Simulation summary

Formula & Symmetry & Theory & Result \\
\hline
Sr2FeTiO6 & R-3m & r2SCAN & net magnetic moment μ 0.40 μB per atom \\
I & P3121 & PBE & heat of formation 0.10 eV atom⁻¹ \\
Na3ZnO(PO4) & Pna21, orthorhombic & r2SCAN, of the electrons alone, at long wavelengths & refractive index 1.581; birefringence δ 0.027 \\
Nb2MoB2 & Cmmm & PBE & mass per unit volume 8.14 g/cm³; energy relative to competing phases 48 meV atom⁻¹; E_coh per atom 7.18 eV atom⁻¹; N(EF) 0.32 per eV per atom \\